Calculated properties

Sc5Si3 [P63/mcm], (10-12) surface by r2SCAN -> surface energy σ 1.41 J m-2
Sc₄TeS₂(001) surface [Cmcm, #63] by r2SCAN+rVV10 -> surface energy σ 1.08 J m-2